First-principles data

PBEsol run on rhombohedral aluminium carbide, (11-20)-oriented surface, d_slab = 8.3 Å finished: average nearest-neighbour interatomic distance = 1.958 angstrom, film thickness measured between the outermost atomic centers = 6.879 angstrom, shortest nearest-neighbor distance = 1.921 angstrom
PBE run on β-cobalt monoaluminide, (110)-oriented surface, d_slab = 12.1 Å finished: average nearest-neighbour interatomic distance = 2.445 angstrom, film thickness measured between the outermost atomic centers = 10.32 angstrom, shortest nearest-neighbor distance = 2.403 angstrom
PBEsol run on TiNiSi4 (R-3m), (11-20) surface, 7.3 Å film finished: average nearest-neighbour interatomic distance = 2.322 angstrom, film thickness measured between the outermost atomic centers = 5.498 angstrom, shortest nearest-neighbor distance = 2.259 angstrom
PBEsol run on iridium dioxide (P4_2/mnm), (001)-oriented surface, d_slab = 4.7 Å finished: average nearest-neighbour interatomic distance = 1.905 angstrom, film thickness measured between the outermost atomic centers = 3.099 angstrom, shortest nearest-neighbor distance = 1.879 angstrom
r2SCAN run on AlGa2As3 (Cmc2_1), (010)-oriented surface, d_slab = 3.5 Å finished: average nearest-neighbour interatomic distance = 2.395 angstrom, film thickness measured between the outermost atomic centers = 1.719 angstrom, shortest nearest-neighbor distance = 2.394 angstrom
PBE run on W2MoSi6 (Immm), (010)-oriented surface, d_slab = 7.9 Å finished: average nearest-neighbour interatomic distance = 2.550 angstrom, film thickness measured between the outermost atomic centers = 6.380 angstrom, shortest nearest-neighbor distance = 2.537 angstrom
PBEsol run on Mg6SiSn2 (Immm), (001)-oriented surface, d_slab = 21.0 Å finished: average nearest-neighbour interatomic distance = 2.788 angstrom, film thickness measured between the outermost atomic centers = 18.96 angstrom, shortest nearest-neighbor distance = 2.696 angstrom
r2SCAN run on RuB2 (Pmmn), (100) surface, 5.7 Å film finished: average nearest-neighbour interatomic distance = 1.850 angstrom, film thickness measured between the outermost atomic centers = 4.121 angstrom, shortest nearest-neighbor distance = 1.700 angstrom